Simulation summary

At the r2SCAN+rVV10 level, MgSiAs2(110) with a Pd(100) overlayer (remark: this method failed a lab check: work of separation) shows an ideal work of separation (W_sep) of 3.12 J/m^2. According to r2SCAN+rVV10, V2AlC(0001) with a V(110) overlayer has an ideal work of separation (W_sep) of 5.58 J/m^2, a shortest interatomic distance across the interface of 2.41 Å and a contact potential difference of 0.216 eV. At the r2SCAN+rVV10 level, GeAsSe(001) with a TiRe(100) overlayer (remark: this method failed a lab check: work of separation) shows an ideal work of separation (W_sep) of 3.11 J/m^2. According to r2SCAN+rVV10, Ag2ZnSiS4(010) with a Cu(111) overlayer (remark: this method failed a lab check: work of separation) has an ideal work of separation (W_sep) of 1.21 J/m^2.